DFT results

r2SCAN ΔSCF predicts that a pair made of substitutional Ge on the Si site and substitutional vanadium on the Si site in 4H-silicon carbide (4H polytype, charge +1, on the Si site with 4 C at 1.89 to 1.90 Å and the Si site with 4 C at 1.88 to 1.89 Å, atom: V with 4 C at 1.92 Å, part of the defect) (remark: such values missed their lab check, which had only other elements) has a core-level V 2p binding-energy shift (relative to vanadium (V, which isn't a vacancy) on Si's site at charge +1) of -0.01 eV, an initial-state part of the V 2p shift (relative to vanadium (V, which isn't a vacancy) on Si's site at charge +1) of 0.04 eV and a final-state (screening) part of the V 2p shift (relative to vanadium (V, which isn't a vacancy) on Si's site at charge +1) of -0.05 eV.